Calculated properties

## (110) NaBaHgBi surface (F-43m, #216), 14.1 Å thick film
GGA-PBEsol results
IP: 3.4 eV

## BeTlBr3 (C2/m), (001) surface, 16.3 Å film
GAM results
IP: 6.4 eV

## RbTlI2 (R3m), (11-20) surface, 14.7 Å film
HSE results
IP: 5.7 eV

## (010) AgZnInTe3 surface (Cm, #8), 8.9 Å thick film
HSE results
IP: 5.6 eV

## CaO4Cl2 (Ccce), sheet, 1 layer
LDA results
IP: 4.9 eV

## (110) SrAsH surface (P2_1/m, #11), 6.3 Å thick film
r²SCAN results
IP: 3.9 eV

## SnSSe (C2/m, #12), nanosheet, layer number N = 1
HSE06+D3 results
IP: 6.7 eV

## (11-20) LuTlPo2 surface (R-3m, #166), 8.8 Å thick film
r²SCAN results
IP: 4.7 eV